Simulation summary

- 3rd TS for Si-O cleavage with HF₂⁻(aq) as the etching species and the SiF₃-OSi(OH)₃ cluster standing in for SiO₂, 4 further explicit waters, etchant at 1 mol/L, associative path; at this point: H transfer: ωB97M-V/SMD//B3LYP-D4 Wiberg bond index of the Si–O bond to the leaving group 0.42, intrinsic atomic orbital partial charge on the central silicon atom 2.00 e, net atomic charge of the leaving O from IAO population analysis -0.92 e
- first TS of the aqueous Si(OSiH₃)(OH)₂-OSiH₃ + H₃PO₄ reaction (Si-O bond breaking, cluster model of SiO₂), no further explicit waters, etchant at 1 mol/L, associative path; at this point: Si-O forms and H transfer: ωB97M-V/SMD//B3LYP-D4 Wiberg bond index of the Si–O bond to the leaving group 0.52, intrinsic atomic orbital partial charge on the central silicon atom 1.88 e, net atomic charge of the leaving O from IAO population analysis -0.86 e, Si-O Wiberg bond order (forming bond) 0.46
- the first intermediate in the aqueous cleavage of the Si-O bond of Si(C6H5)(OH)2-OSiH3 (a cluster model of a low-k film or a silane's monolayer) by water, 3 further explicit waters, in pure water, associative path; at this point: adduct: ωB97M-V/SMD//B3LYP-D4 Wiberg bond index of the Si–O bond to the leaving group 0.60, intrinsic atomic orbital partial charge on the central silicon atom 1.78 e, net atomic charge of the leaving O from IAO population analysis -1.03 e
- the first intermediate in the aqueous cleavage of the Si-O bond of Si(OH)3-OH by HF2⁻, 4 further explicit waters, etchant at 1 mol/L, associative path; at this point: adduct: ωB97M-V/SMD//B3LYP-D4 Wiberg bond index of the Si–O bond to the leaving group 0.70, intrinsic atomic orbital partial charge on the central silicon atom 1.91 e, net atomic charge of the leaving O from IAO population analysis -0.93 e, WBI(Si–F, new bond) 0.47
- first transition state in the aqueous cleavage of the Si-O bond of Si(CH2Cl)(CH3)2-OSiH3 (a cluster model of a silylated oxide or low-k film) by F⁻, 3 further explicit waters, etchant at 1 mol/L, associative path; at this point: Si-F forms: ωB97M-V/SMD//B3LYP-D4 Wiberg bond index of the Si–O bond to the leaving group 0.61, intrinsic atomic orbital partial charge on the central silicon atom 1.54 e, net atomic charge of the leaving O from IAO population analysis -1.01 e, Si-F Wiberg bond order (forming bond) 0.12
- fourth intermediate in the aqueous cleavage of the Si-O bond of Si(NH2)2(OH)-OSiH3 (a cluster model of silicon oxynitride) by H3PO4 with H3O⁺, 3 further explicit waters, etchant at 1 mol/L, its parts already together, associative path; at this point: adduct: ωB97M-V/SMD//B3LYP-D4 Wiberg bond index of the Si–O bond to the leaving group 0.71, intrinsic atomic orbital partial charge on the central silicon atom 1.87 e, net atomic charge of the leaving O from IAO population analysis -1.02 e
- first transition state in the aqueous cleavage of the Si-O bond of Si(OH)3-OSi(CH3)3 (a cluster model of a silylated oxide or low-k film) by HF2⁻, 3 further explicit waters, etchant at 1 mol/L, associative path; at this point: Si-F forms and H transfer: ωB97M-V/SMD//B3LYP-D4 Wiberg bond index of the Si–O bond to the leaving group 0.69, intrinsic atomic orbital partial charge on the central silicon atom 1.93 e, net atomic charge of the leaving O from IAO population analysis -0.96 e, Si-F Wiberg bond order (forming bond) 0.08
- the first transition state in the aqueous cleavage of the Si-O bond of SiF3-OSn(OH)3 (a cluster model of a silicate of Sn) by water, 3 further explicit waters, in pure water, associative path; at this point: Si-O forms: ωB97M-V/SMD//B3LYP-D4 Wiberg bond index of the Si–O bond to the leaving group 0.87, intrinsic atomic orbital partial charge on the central silicon atom 2.03 e, net atomic charge of the leaving O from IAO population analysis -1.05 e, Si-O Wiberg bond order (forming bond) 0.23
- the second intermediate in the aqueous cleavage of the Si-O bond of Si(OH)3-OSi(CH3)3 (a cluster model of a silylated oxide or low-k film) by water, 3 further explicit waters, in pure water, associative path; at this point: adduct: ωB97M-V/SMD//B3LYP-D4 Wiberg bond index of the Si–O bond to the leaving group 0.34, intrinsic atomic orbital partial charge on the central silicon atom 1.88 e, net atomic charge of the leaving O from IAO population analysis -0.82 e
- the first transition state in the aqueous cleavage of the Si-O bond of Si(CH3)(OH)2-OSi(OH)3 (a cluster model of a low-k organosilicate) by H3PO4 with H3O⁺, 3 further explicit waters, etchant at 1 mol/L, its parts already together, associative path; at this point: Si-O forms and H transfer: ωB97M-V/SMD//B3LYP-D4 Wiberg bond index of the Si–O bond to the leaving group 0.72, intrinsic atomic orbital partial charge on the central silicon atom 1.81 e, net atomic charge of the leaving O from IAO population analysis -1.01 e, Si-O Wiberg bond order (forming bond) 0.20